Calculated properties

Nb2WMoSe8 (space group P1), neutral Nb vacancy (site 1 of 2), 24-atom cell / HSE06 (remark: doubtful: the cells may differ in a second way, such as a distortion that only some of them made, so their differences needn't come from the stated change) / DOS near EF (about ±0.4 eV): 0.280 states/eV per atom
vanadium (space group Pm3̄n, #223) / r2SCAN / cell length a: 4.764 angstrom / mass density: 6.260 g/cm3 / avg. NN distance rNN: 2.452 angstrom / shortest interatomic contact: 2.382 angstrom; vs observed: V (bc cubic, Im-3m): density 6 g/cm³ (293 K)
KO₂Tl (space group R3̄m, #166), (112̄0) face, film 6.9 angstroms in thickness / r2SCAN / surface energy: 0.65 J m⁻²
MgNi₄Sc (space group F4̄3m, #216), substitutional manganese impurity at the nickel site, 1/16 substitution / r2SCAN / substitution energy E_sub: 0.23 eV
orthorhombic perovskite potassium niobate / HSEsol / effective mass of electrons: 0.52 mₑ
MnO₆SrTe (space group P312, #149), neutral native manganese interstitial, supercell size: 27 atoms, reference: pure elements / r2SCAN+rVV10 / defect formation enthalpy ΔHf: 0.02 eV
Ba₂CuGa₇ (space group P4mm, #99), neutral native barium interstitial, supercell size: 30 atoms, reference: pure elements / WC (remark: doubtful: it includes the strain energy of another functional's geometry) / defect formation enthalpy ΔHf: 3.56 eV
Pd₅Se (space group P1̄, #2) / LDA / average volume per atom: 14.7 Å^3/atom